| compound | case | functional | remark | electronic energy of the reactant complex relative to the separated reactants [kJ/mol] | electronic energy of the first transition state relative to the separated reactants (Si-O forms) [kJ/mol] | electronic energy of the first intermediate relative to the separated reactants (adduct) [kJ/mol] | electronic energy of the second transition state relative to the separated reactants (2 H transfers) [kJ/mol] | electronic energy of the second intermediate relative to the separated reactants (adduct) [kJ/mol] | electronic energy of the third transition state relative to the separated reactants (Si-O breaks) [kJ/mol] |
|---|---|---|---|---|---|---|---|---|---|
| aqueous-phase scission of the silicon–oxygen bond in Si(OSiH3)F2-OSiH3 (a molecular model for SiO2) by H3PO4 | 3 further explicit waters, etchant at 1 mol/L, associative path | ωB97M-V/SMD//B3LYP-D4 | this method missed its lab check | -45.6 | -44.3 | -39.6 | -18.1 | -22.0 | -14.3 |